Within SevenNet-l3i5 (machine-learned potential), MoReSe4 in P-6m2 (remark: doubtful: it includes the strain energy of another functional's geometry) is found to have a formation energy of -0.37 eV per atom.

GeSi4C in P3m1 was studied in PET-OMAD-S (machine-learned potential), where its formation energy equals 0.28 eV per atom.

ordered In0.2Ga0.8As0.6Sb0.4 in Cm was studied in PBE, where its formation energy equals -0.25 eV per atom.

Within PBE, NiIr2HfSi4 in Pm is found to have a formation energy of -0.44 eV per atom.

Within PBE+D3, BiAg3O3 in R3c is found to have a formation energy of -0.41 eV per atom.

ordered Mo0.5W0.5N in P-6m2 was studied in PET-OMat-S (machine-learned potential), where its formation energy equals -0.31 eV per atom.

PbSi2N4 in I-42d was studied in r²SCAN, where its formation energy equals -0.40 eV per atom.

Within MACE-MPA-0 (machine-learned potential), PbZnNb4C2 in P-6m2 is found to have a formation energy of -0.34 eV per atom.